Calculated properties

With r²SCAN+U, we obtain for a disordered solid solution of VxSn1−xO2 (x = 0.625) (Cmmm) (remark: The cell didn't keep the structure that is given, since the atoms of one kind of site moved 0.21 Å together, so its values are those of a distorted form) an E_form of -2.2 eV per atom. With r2SCAN meta-GGA, we obtain for a disordered solid solution of Ni1−xRhx (x = 0.508) (Fm-3m) an E_form of 0.0 eV per atom. Calculations on BaCu(SeO3)2 (Pmn21) with r2SCAN meta-GGA yield an E_form of -1.4 eV per atom. With r2SCAN meta-GGA, we obtain for a random alloy of Mo0.5W1.5B (I4/mcm) (remark: The cell didn't keep the structure that is given, since the atoms of one kind of site moved 0.16 Å together, so its values are those of a distorted form) an E_form of -0.3 eV per atom.